Simulation summary

Cs2AgInCl6 double perovskite, Se-for-Cl substitution (Se_Cl), 8.33% Se substitution by hybrid DFT (HSE06) → calculated widest band gap in the vicinity of the Fermi level 1.119 eV, calculated HOMO-LUMO gap 0.000 eV, cell spin magnetic moment 1 μ_B, maximum site-projected spin moment 0.563 μ_B
ordered Hg0.5Cd0.5S [Cm, monoclinic] by DFT (PBE) → lattice parameter a 15.57 Å, b 4.221 Å, c 10.02 Å
AlIr [R-3m], (11-20) surface, 8.4 Å film by DFT (PBE) (remark: doubtful) → mean density of states in a window of roughly ±0.2 eV centred on EF 0.610 states/eV per atom
zinc-blende AlAs [F-43m], (110) surface, 4.1 Å film by PBE+D4 → IP 5.63 eV; vs measured: AlAs (F-43m): ionisation energy 6 eV